Computed values

crystal & symmetry & case & functional & longest O bond length in the first coordination shell [angstrom] & mean transverse strain ε$_{trans}$ [%] \\
\hline
Sn3O4 & P21/c & -1% uniaxial strain along [001] & r2SCAN+rVV10 & 2.107 & 0.469 \\